Computed values

With RPBE//rev-vdW-DF2, we obtain for SiClCH3(ads) → SiCH3(ads) + Cl(ads) on the Ru(0001) surface (remark: not checked against measurements) a reaction energy relative to isolated adsorbed species, without coadsorbate interactions of -0.65 eV.
With r2SCAN+rVV10, we obtain for the reaction Mo(NtBu)2(NMe2)2 → Mo(NtBu)(NMe2)2* + NtBu* (Mo(NtBu)2(NMe2)2 = bis(tert-butylimido)bis(dimethylamido)molybdenum) on clean (110) facet of Mo (in-plane cell area 1.54 nm²) (remark: not checked against measurements) a reaction energy from the separated reactants to the adsorbed products of -6.19 eV.